DFT results

α-quartz SiO2 (P3221), Mg on Si's site next to Zr on Si's site, charge -2 by r2SCAN meta-GGA → Bader atomic charge at a single Si site (distance to defect centre: 4.8 Å) 3.22 e, Bader atomic charge at a single O site (distance to defect centre: 4.9 Å) -1.62 e
pristine β-Si3N4(0001), surface Si atom (bonded to 3 N, and to F of the adsorbate; 0.2 Å below the adsorbate-free surface's top heavy atom) beside reacted CF4 (split into CF2 (on N) and 2 × F (on Si)), at a coverage of 0.67/nm² by r2SCAN on r2SCAN+rVV10 geometries (remark: the surface is metastable, as it has a lower form; other products may be lower) → Si Bader charge (ground state) 3.11 e, Si Bader charge (core-hole state, incl. hole charge) 3.13 e